Simulation summary

CO adsorbate on the clean (110) surface of molybdenum (coverage 0.89 per nm², intact) was studied in RPBE, where its shortest C(adsorbate)-Mo(surface) bond length equals 2.01 Å.